Calculated properties

Crystal & Space group & Case & Functional & Remark & Result \\
\hline
LuCoSi & P4/nmm & - & optB88-vdW+U & - & electronic density of states near the Fermi level (within about 0.2 eV) 0.832 states/eV per atom \\
HfSnSSe3 & No. 156 & - & rev-vdW-DF2 & - & frequency of the lowest Γ-point optical mode (negative values denote imaginary frequencies) 21.76 cm⁻¹ \\
Nb3RuCN2 & No. 44 & - & MS-B86bl & - & electronic density of states near the Fermi level (within about 0.2 eV) 0.531 states/eV per atom \\
B4N2PAs & No. 160 & -1.5% [0001] uniaxial strain, lateral dimensions fixed & optB88-vdW & - & calculated energy gap 0.17 eV \\
Fe3GaSi2 & No. 191 & - & MACE-MPA-0 (machine-learned potential) & - & incompressibility 136 GPa \\
MgPtRhIn & No. 216 & - & DFT-r2SCAN & - & mass density 11.31 g/cm^3; average distance from each atom to its closest neighbor 2.752 Å; cell parameter a 6.355 Å; mean Rh-site bond distance (CN = 8) 2.752 Å \\
Mo2RhCu & Pmmm & - & vdW-DF-C09 & - & electronic density of states near the Fermi level (within about 0.2 eV) 0.687 states/eV per atom; Fermi-surface average of v_F 4.427 10⁵ m/s \\
NbTi2Ru3 & No. 123 & - & DFT-PBEsol & without LO-TO splitting & highest Γ-point phonon frequency 324 cm⁻¹ \\
HfSeH2 & No. 160 & -1.5% equibiaxial strain in (0001) & DFT-HSE06 & - & cell parameter a 3.421 Å; unit-cell edge length c 13.76 Å; mass density 9.271 g/cm^3; average distance from each atom to its closest neighbor 2.149 Å; shortest bond length from Se to its first coordination sphere 2.571 Å; maximum first-shell bond length around selenium 3.172 Å \\
MgTiCu2 & P4/mmm & - & DFT (LDA) & - & calculated energy gap 0.00 eV \\
ordered Hg0.25Zn0.75S0.75Te0.25 & No. 160 & +1.6% [1-100] uniaxial strain & DFT-PBEsol & - & E_strain 0.621 meV per atom; σ_uniaxial (tensile > 0) 0.914 GPa \\
Pb3Cd2S3Te2 & R3m & - & DFT-HSE06 & - & calculated energy gap 1.09 eV \\